Q: What does r²SCAN give for B on Be's site in wurtzite BeO (space group P63mc) (charge -1, Cs symmetry, atom: the defect's B, with 3 O and 2 Be as neighbours)?
A: The largest eigenvalue of the on-site force-constant matrix (all other atoms held fixed) is 31.8 eV/Å², the self-force constant along the middle principal axis with the rest of the lattice frozen is 24.7 eV/Å² and the self-force constant along the softest principal axis with the rest of the lattice frozen is 21.5 eV/Å².

Q: What does r²SCAN give for a vacancy of O next to interstitial H in ZrSiO4 (space group I41/amd) (charge -3, C1 symmetry, atom: the defect's H, with 1 Si, 2 Zr and 1 O as neighbours)?
A: The largest eigenvalue of the on-site force-constant matrix (all other atoms held fixed) is 10.0 eV/Å², the self-force constant along the middle principal axis with the rest of the lattice frozen is 5.51 eV/Å², the self-force constant along the softest principal axis with the rest of the lattice frozen is 1.71 eV/Å² and the harmonic ZPE(H) − ZPE(D) is 64 meV.

Q: What does r²SCAN give for a vacancy of O next to interstitial H in α-SnO (space group P4/nmm) (charge +1, Cs but nearly D2d symmetry, atom: the defect's H, with 4 Sn and 4 O as neighbours) (remark: the H fills the vacancy)?
A: The largest eigenvalue of the on-site force-constant matrix (all other atoms held fixed) is 2.68 eV/Å², the self-force constant along the middle principal axis with the rest of the lattice frozen is 2.55 eV/Å², the self-force constant along the softest principal axis with the rest of the lattice frozen is 0.64 eV/Å² and the harmonic ZPE(H) − ZPE(D) is 37 meV.

Task: estimate the r²SCAN result for the H$_{\mathrm{i}}$ defect in alpha-quartz germanium dioxide (charge +1, C1 symmetry, atom: the defect's H, with 1 O as neighbours).
Answer: largest eigenvalue of the on-site force-constant matrix (all other atoms held fixed) 37.1 eV/Å², self-force constant along the middle principal axis with the rest of the lattice frozen 5.32 eV/Å², self-force constant along the softest principal axis with the rest of the lattice frozen 1.64 eV/Å² and harmonic ZPE(H) − ZPE(D) 89 meV

Q: What does r²SCAN give for Ge on Zr's site next to N on O's site in monoclinic ZrO2 (space group P21/c) (charge +1, at a 3-fold site of O, C1 symmetry, atom: the defect's N, with 1 O, 1 Ge and 2 Zr as neighbours)?
A: The largest eigenvalue of the on-site force-constant matrix (all other atoms held fixed) is 26.8 eV/Å², the self-force constant along the middle principal axis with the rest of the lattice frozen is 17.0 eV/Å² and the self-force constant along the softest principal axis with the rest of the lattice frozen is 8.63 eV/Å².

Q: What does r²SCAN give for a complex of vanadium on the Si site and a C antisite on the Si site in 4H-silicon carbide (4H polytype, charge -1, C1 symmetry, atom: the defect's C, with 4 C as neighbours) (remark: the defect has a further local mode, which wasn't calculated)?
A: The largest eigenvalue of the on-site force-constant matrix (all other atoms held fixed) is 23.6 eV/Å², the self-force constant along the middle principal axis with the rest of the lattice frozen is 20.4 eV/Å² and the self-force constant along the softest principal axis with the rest of the lattice frozen is 19.7 eV/Å².

Q: What does r²SCAN give for the V$_{\mathrm{Ga}}$–N$_{\mathrm{P}}$ center in cubic gallium phosphide (charge -1, C3v symmetry, atom: the defect's N, with 3 Ga as neighbours) (remark: the cell may be too small)?
A: The largest eigenvalue of the on-site force-constant matrix (all other atoms held fixed) is 18.8 eV/Å², the self-force constant along the middle principal axis with the rest of the lattice frozen is 18.8 eV/Å² and the self-force constant along the softest principal axis with the rest of the lattice frozen is 3.90 eV/Å².

Q: What does r²SCAN give for F on O's site next to Y on Hf's site in HfSiO4 (space group I41/amd) (charge 0, Cs symmetry, atom: the defect's F, with 1 Si, 1 Y and 1 Hf as neighbours)?
A: The largest eigenvalue of the on-site force-constant matrix (all other atoms held fixed) is 29.6 eV/Å², the self-force constant along the middle principal axis with the rest of the lattice frozen is 6.14 eV/Å² and the self-force constant along the softest principal axis with the rest of the lattice frozen is 3.14 eV/Å².